| Crystal | Space group | System | Functional | Result |
|---|---|---|---|---|
| AuAlSnS4 | #82 | at the lattice parameters of AgAlSnS4 | HISS | calculated band gap 2.48 eV |
| SrHgIn2Ge | I4mm | -1.6% biaxial strain in the (110) plane | PET-MAD-S 1.6 (machine-learned potential) | volume 25.8 Å³ per atom |
| In3Ga2P2Sb3 | R3m | -0.5% uniaxial strain along [0001] | r²SCAN+D4 | energy relative to the unstrained cell 0.220 meV/atom; uniaxial stress, positive in tension -0.497 GPa |
| Rb5Na3S4 | #6 | - | DFT-r2SCAN | hole mass (harmonic mean over directions) 2.406 m_e |